Computed values

Formula  Symmetry  Theory  Result  observed
CdGaAlS4  I-4, No. 82  HSEsol  formation energy per atom -1.0 eV atom⁻¹  -
LaPdSb  P63/mmc, No. 194  r2SCAN  −ΔE_rxn for N2 uptake 0.39 eV per molecule; relative mass taken up as N2 in the first step 1.2 %  -
lithium thioantimonate  Pmn21, No. 31  PBE  mean atomic volume 22 A^3/atom  -
A15 Zr3Sn  Pm-3n, No. 223  PBE  calculated bandgap energy 0.0 eV  band gap 0 eV (A15, a metal, no gap)
YZrGe  I4/mmm  r2SCAN  calculated bandgap energy 0.0 eV  -
GaSCl  Pmn21, No. 31  PBE  crystal density 2.70 g/cm^3; signed distance to the hull of all other phases (positive above) -31 meV per atom; cohesive energy 3.29 eV atom⁻¹  -
Pd3S4Cl2  C2/m, No. 12  rev-vdW-DF2  formation energy per atom -0.4 eV atom⁻¹  -
Li2Fe5S8  P2  r2SCAN  mean atomic volume 20 A^3/atom  -